Computed values

Compound, System, Theory, Remark, Nuclear quadrupole coupling constant C_Q of ¹⁷O [MHz]
melt-quenched amorphous InGaZnO₄ (quench rate 270 K/ps), "O atom (bonded to 2 In, 1 Ga and 1 Zn; 2.64 Å from the defect) at interstitial H (charge +1; as a hydroxyl; nearest metals Zn at 2.6 Å, Ga at 2.7 Å, In at 2.7 Å, Zn at 2.7 Å and Zn at 2.8 Å)", LAK on r2SCAN geometries, "such values missed their lab check; a learned potential made the glass; the sign means little, as η is near 1", 0.66